formula & space group & case & method & remark & result \\
\hline
rubidium triiodoplumbate (RbPbI3) & I4/mcm, no. 140 & on the lattice of CsPbI3 & r2SCAN+rVV10 & - & calculated minimum direct energy gap 1.940 eV \\
LiZn2AlO4 & I-42m, no. 121 & - & LDA & doubtful: it includes the strain energy of another functional's geometry & heat of formation -2.3 eV per atom \\
Ca2SnTe3 & C2/m, no. 12 & - & HSE06 & - & calculated bandgap 1.6 eV \\
BaMnWO6 & P312 & -2% uniaxial strain along [11-20] & PBEsol & - & calculated bandgap 1.6 eV \\
MgPb2SnS4 & P2/m & - & r2SCAN & - & wavenumber of the lowest-lying optical phonon at the Brillouin zone centre (negative if imaginary) 30.94 cm^-1 \\
Li2AcBSe3S & Cm, no. 8 & - & PBEsol+SOC & doubtful: it includes the strain energy of another functional's geometry & alloy formation enthalpy from the I-42m parent compounds Li2AcBS4 and Li2AcBSe4 3.014 meV/atom \\
dipalladium silicide (Pd2Si) & P4/nmm, no. 129 & - & PBEsol & - & mean ρ0 × λ over crystal directions 29.68 10⁻¹⁶ Ω m²; (ρλ)_ab 27.09 10⁻¹⁶ Ω m²; ρ0λ along c 36.71 10⁻¹⁶ Ω m²; E − E(P-62m) 74.59 meV/atom; Poisson's ratio from the Hill-averaged bulk and shear moduli 0.358; polycrystalline P-wave velocity 5.379 km/s \\
In2Ga2AlP5 & I-4m2 & - & PBEsol & without LO-TO splitting & top zone-centre optical mode 431 cm^-1 \\